As4Sb4TeSe5 (P2/m, monoclinic); r2SCAN+rVV10; mixing energy relative to As2Sb2Te3 and As2Sb2Se3 in the R-3m structure 15.22 meV per atom
As2Sb2TeSe2 (Pm, monoclinic); rVV10; mixing energy relative to As2Sb2Te3 and As2Sb2Se3 in the R-3m structure 14.44 meV per atom